diamond cubic elemental silicon, Si self-interstitial, charge +1, spin 1/2, about C3v symmetry, nucleus: Si with 4 Si at 2.35 to 2.37 Å, 4.49 Å from the atom with the most spin, mean of 3 alike by r2SCAN on HSE06 geometries (remark: this charge is never the stable one; the isotropic part lacks core polarization) → ²⁹Si isotropic hyperfine coupling constant -61.3 MHz, anisotropic part b of the silicon-29 hyperfine interaction (where A∥ = a + 2b) -2.29 MHz
a 4-atom Pt cluster on bare GaN(10-10), lowest form found, unreacted with the surface by rev-vdW-DF2 (remark: the same calculation in r2SCAN+rVV10 missed its lab check) → −E_form per atom of the adsorbed cluster, relative to isolated adatoms (positive = stable) 0.67 eV, dissociation energy for loss of one atom as an isolated adatom 1.24 eV, energy per atom relative to the bulk metal 1.20 eV, energy required to break up into separate 2- and 2-atom clusters on the surface 1.79 eV
diamond-cubic germanium in Fd-3m, substitutional Se atom, charge state +1, 1 unpaired electron, free-carrier scattering neglected, defect concentration 1 × 10²⁰ cm⁻³ by r2SCAN + T-matrix and Boltzmann transport (remark: this method missed its lab check on dopants that give free carriers; leaves out scattering by the defect's spin or reorientation; sensitive to a small gap between the defect's levels) → lattice thermal conductivity reduction at room temperature 39 %, additional thermal resistivity at room temperature 11 m K/kW
orthorhombic Sn1 Sr1 in Cmcm, r²SCAN geometry, c < a < b setting by PBEsol → ballistic conductance per unit area across the (111) plane 0.250 ×10¹⁵ S/m²
H2* on Rh(111) at an acac precoverage of 2.5 nm⁻², 1.57 nm² cell, acac: acetylacetonate by RPBE//rev-vdW-DF2 (remark: the same calculation in rev-vdW-DF2 missed its lab check on clean surfaces; it may split as it lands; the clean surface's cell may differ in width) → coverage-induced change in adsorption energy from the clean surface (positive if weaker) 0.20 eV
bare W(110), reaction HfCl4 → HfCl3* + Cl* at a full inhibitor layer of trimethylamine (bound by NMe3 → C3H8N* + ½ H2; 3.4 per nm²), less one molecule per cell,, 1.48 nm² cell by r2SCAN+rVV10 (remark: the inhibitors move aside, over an unknown barrier) → Bader partial charge on the reacting W atom in the transition-state structure 0.20 e, Bader partial charge on the reacting Hf atom in the transition-state structure 1.84 e, Bader partial charge on the reacting Cl atom in the transition-state structure -0.67 e
polar orthorhombic (Pca21) ZrO2 with Y on 6.25% of the cation sites and compensating vacancies on 1.56% of the O sites, (111) film at -2% biaxial strain, one quasi-random Zr30Y2O63 cell, uniform polarization reversal through the tetragonal structure by r2SCAN+rVV10 → mean anion displacement relative to the cations 0.541 Å, average effective charge carried by an anion during switching -1.98 e
thermally driven atomic layer deposition of molybdenum on its own (110) surface with HCHO dosed after Mo((CH3)3CN)2Cl2, doses: 10 Pa for 2 s then 100 Pa for 10 s, with 5 s purges by a mean-field microkinetic model on rev-vdW-DF2 (worse than guessing on published processes) (remark: this model missed its lab check; the model has no sink for the precursor's carbon, so any that stays limits growth; saturation is unsure, as dense layers rebuild the surface; no growth of Mo, with solid C favoured; that may be false, as this functional puts deposition too far uphill) → net Mo gain per ALD cycle at a substrate temperature of 100 °C 0.00 atoms/nm², net Mo gain per ALD cycle at a substrate temperature of 200 °C 0.00 atoms/nm²
exchange reaction WCl6(g) + Zn(C2H5)2(g) → W(C2H5)Cl5(g) + Zn(C2H5)Cl(g) by CCSD(T)//ωB97X-D3(BJ) (remark: not checked against measurements) → ΔH_rxn at 298 K -73.1 kJ mol⁻¹
periclase (magnesia), Mg vacancy adjacent to H in an interstitial position, charge +1, spin 1, about Cs symmetry, nucleus: O with 5 Mg at 2.05 to 2.09 Å, 3.03 Å from the atom with the most spin, mean of 2 alike by PBEsol on HSE06 geometries (remark: HSE06, which gave the structure, may spread the hole too far) → ¹⁷O A_iso -2.89 MHz, anisotropic part b of the ¹⁷O hyperfine interaction (A∥ = a_iso + 2b) -7.86 MHz, ¹⁷O quadrupole coupling constant -1.39 MHz, Voronoi atomic spin population ρ 0.133 electrons
the Σ11 (554)/(-1-18)[1-10] asymmetric tilt grain boundary in fcc Cu by r2SCAN (remark: this method missed its lab check; may depend on the cell's size) → interfacial energy of the grain boundary 0.67 J/m2, excess volume per unit area 0.15 Å
amorphous SiO2 surface bearing 4.1 OH groups per nm², reaction Mo(PhEt)2 → Mo(PhEt)* + PhEt (Mo(PhEt)2 = bis(ethylbenzene)molybdenum), lateral cell area: 1.45 nm² by ωB97M-V//r2SCAN+rVV10 (remark: not checked against measurements; one patch of a glass that a learned potential made; the slab has a lower form) → energy of the separated products relative to the separated reactants 1.57 eV
the transition state of the gas-phase abstraction Ir(EtCp)(chd) + CH3 → Ir(cyclo[CH2CHCHCHCHCH])(EtCp) + CH4, doublet path; chd: 1,3-cyclohexadiene by ωB97X-D3(BJ) → breaking C–H bond length 1.28 Å, Mayer bond order (MBO) of the C–H bond being broken 0.55, length of the developing carbon–hydrogen bond 1.42 Å, Mayer bond order of the incipient C···H bond 0.49
gaseous GeMe2(tBu), name: (tert-butyl)dimethylgermanium by ωB97X-D3(BJ) → shortest distance from the central germanium atom to a ligand carbon atom 1.967 Å, maximum Ge–C distance (central atom to ligand) 1.994 Å, smallest ∠(C–Ge–C) 108 °, maximum C–Ge–C valence angle 110 °
amorphous In-Ga-Zn oxide (In:Ga:Zn = 1:3:6), Ga atom (bonded to 4 O; 3.05 Å from the defect) at an O vacancy (charge 0; the missing O was bonded to 1 Ga and 3 Zn; nearest metals Zn at 2.1 Å, Zn at 2.1 Å, Zn at 2.5 Å, Ga at 2.6 Å and Ga at 3.1 Å) by r2SCAN (remark: not checked against measurements; a learned potential made the glass; with the core hole its sign may differ) → initial-state Ga 1s core-level binding energy shift relative to the Ga average in the defect-free film -0.07 eV, Ga 1s binding energy shift without final-state effects, relative to the same atom in the absence of the defect -0.35 eV
a-In-Ga-Zn-O (In:Ga:Zn = 1:2:1) containing an O_i defect, q = -1, d(O–Ga) = 1.84, 1.90 Å, d(O–In) = 2.18 Å by r2SCAN (remark: a learned potential made the glass) → Bader charge q_Bader of that O -1.19 e
gas-phase reaction GeMe3(OiPr) → GeHMe3 + Me2CO by ωB97M(2)//PBE0-D3(BJ) (remark: not checked against measurements) → ΔH‡ (298 K), one step 252.3 kJ mol⁻¹
N_O in amorphous In-Ga-Zn-O (In:Ga:Zn = 2:1:2) by DD-PBE0 (remark: a learned potential made the glass; not checked against measurements, and a related check on crystals missed; a single hole may be bound too weakly) → site-to-site variation (standard deviation) of the +1/0 defect level 0.42 eV, site-to-site variation (standard deviation) of the 0/-1 defect level 0.37 eV, site-to-site spread (1σ) in the (+1/0) defect level position above E_v 0.43 eV, site-to-site spread (1σ) in the (0/-1) defect level position above E_v 0.38 eV
amorphous phase of In-Ga-Zn-O with 3:1:2 cation stoichiometry, In atom (bonded to 5 O; 3.61 Å from the defect) at an O vacancy holding one H (charge +1; as H on metal; the missing O was bonded to 3 In and 1 Zn; nearest metals Zn at 2.0 Å, In at 2.2 Å, In at 2.5 Å, In at 2.5 Å and In at 3.6 Å) by r2SCAN (remark: not checked against measurements; a learned potential made the glass; without the cell's charged background, about 0.2 eV higher per unit of positive charge; with the core hole its sign may differ) → initial-state In 1s core-level binding energy shift relative to the In average in the defect-free film -0.05 eV, In 1s binding energy shift without final-state effects, relative to the same atom in the absence of the defect 0.05 eV
amorphous phase of In-Ga-Zn-O with 1:1:4 cation stoichiometry, O atom (bonded to 3 In and 1 Zn at 1.92 to 2.21 Å), pristine structure from quench run 2 by r2SCAN (remark: such values missed their lab check; a learned potential made the glass) → ¹⁷O C_Q 2.46 MHz, EFG asymmetry parameter η 0.32
gaseous NiCl2(NH3) by PBE0-D3(BJ) → E_BS − E_T (broken-symmetry singlet vs triplet) 42.1 kJ mol⁻¹
reaction RuF(NH2)(g) + e⁻ → Ru(NH2)(g) + F⁻(g) by CCSD(T)//ωB97X-D3(BJ) (remark: not checked against measurements) → E_th (thermochemical, 0 K) 1.78 eV
gaseous LuCl, name: lutetium monochloride by PBE0-D3(BJ)//ωB97X-D3(BJ) (remark: not checked against measurements; includes a large, rough spin-orbit shift) → E(neutral) − E(anion) with both at the neutral equilibrium geometry 0.42 eV
reaction Ta(N(CH3)2)5(g) + 2 SiCl4(g) + 3/2 H2(g) → TaSi2(s) + 5 HCN(g) + 5 CH4(g) + 8 HCl(g) by ωB97M(2) with measured sublimation enthalpies and rev-vdW-DF2's formation energy of the solid (remark: the same calculation in ωB97M-V missed its lab check) → Δ_rH(298 K) 9.96 eV
clean TiN(100) surface, reaction Ru(C6H6)(chd) → Ru(chd)* + C6H6* (Ru(C6H6)(chd) = (benzene)(1,3-cyclohexadiene)ruthenium) at a full inhibitor layer of acetylacetone (enol) (bound by Hacac → C5H7O2* + ½ H2; 3.4 per nm²), less one molecule per cell,, lateral cell area: 1.78 nm² by r2SCAN+rVV10 (remark: not checked against measurements; from a constrained structure, not a true saddle; its electronic state is in doubt) → surface reaction barrier starting from the adsorbed state 1.44 eV
hexagonal Ge1 Hf1 Ru1 in P-62m, DFT-r2SCAN optimised crystal structure by PBEsol → ballistic conductance per unit area across the (0001) plane 0.756 ×10¹⁵ S/m², ballistic conductance per unit area across the (10-10) plane 0.196 ×10¹⁵ S/m², ballistic conductance per unit area across the (11-20) plane 0.192 ×10¹⁵ S/m², ballistic conductance per unit area across the (10-11) plane 0.657 ×10¹⁵ S/m²
*CCHCH2CHCCH2CH2CO → *CCHCH2CHCCHCH2CO + *H over Ir(111) by harmonic transition-state theory on RPBE//rev-vdW-DF2 → decadic logarithm of the forward rate coefficient in s⁻¹ at 200 °C 3.2, decadic logarithm of the forward rate coefficient in s⁻¹ at 300 °C 5.0, decadic logarithm of the forward rate coefficient in s⁻¹ at 400 °C 6.2, log10 of the site-normalized backward rate constant in s⁻¹ at unit coverages, 300 °C 4.0
the gas-phase dissociative ionization e⁻ + SiH2Ph → SiH2 + Ph⁺ + 2 e⁻ by r2SCAN-D4//ωB97X-D3(BJ) (remark: not checked against measurements) → E_th (thermochemical, 0 K) 11.64 eV
beta-Si3N4 in P63/m, N on Si's site, charge +1, atom: N with 4 N at 1.51 to 1.54 Å, part of the defect by r2SCAN ΔSCF (remark: such values missed their lab check) → N 1s XPS chemical shift vs. the mean of all nitrogen sites in the defect-free crystal 8.21 eV, initial-state component of the N 1s XPS chemical shift, referenced to the mean of all nitrogen sites in the defect-free crystal 9.17 eV, final-state contribution to the N 1s core-level shift relative to the average over N sites in the perfect crystal -0.96 eV
gas-phase ion-pair formation e⁻ + EtPO3H2 → CH3CH2P(O)OH⁺ + OH⁻ + e⁻, parent molecule: ethylphosphonic acid by CCSD(T)//ωB97X-D3(BJ) (remark: not checked against measurements) → E_th (thermochemical, 0 K) 10.72 eV
a-InGaZnO4 (cooling rate 270 K/ps), O atom (neighbours Zn at 1.96 Å (which has 4 O), Zn at 1.98 Å (4 O), In at 2.05 Å (4 O); 2.93 Å from the defect) at an O vacancy (charge +2; the missing O was bonded to 1 In and 2 Zn; nearest metals Zn at 1.9 Å, Zn at 2.3 Å, In at 2.4 Å, Zn at 3.3 Å and In at 3.3 Å), broadening of 1 eV, energy axis shifted so the ZnO peak matches experiment by LAK with a full core hole on r2SCAN geometries (remark: such values missed their lab check; a learned potential made the glass) → oxygen K-edge photoabsorption onset (defined by σ reaching 0.25 Mb) 530.06 eV, intensity-weighted mean energy of the O K-edge absorption (528–548 eV) 538.55 eV, oxygen K-edge absorption peak energy (1st of 5 peaks) 530.5 eV, energy of the 2nd of 5 maxima in the oxygen K-edge X-ray absorption spectrum 533.2 eV, hν at O K-edge XAS peak 3 of 5 536.8 eV, location of the 4th of 5 maxima in the O K-edge absorption cross-section 542.4 eV
Be-alloyed rock-salt MgO containing 4 Be in place of Mg per 16 formula units, (111) epilayer at 0% biaxial strain, single SQS cell of P1 symmetry by r2SCAN+rVV10 (remark: not checked against measurements; for one orientation of the dopants) → average Be–ligand bond length 1.593 Å, minimum Be bond distance d_min 1.548 Å, effective co-ordination number of beryllium 2.9, Δr_max(Be) from the ideal site 0.95 Å, average Mg–ligand bond length 2.079 Å, minimum Mg bond distance d_min 1.969 Å